Calculated properties

4H-silicon carbide, complex formed by vanadium substituting for Si and P substituting for C, 4H polytype, charge 0, C3v symmetry
functional: DFT (r2SCAN)
average P–Si bond length over 3 bonds to the defect P: 2.152 Å
total spin magnetic moment: 2 μB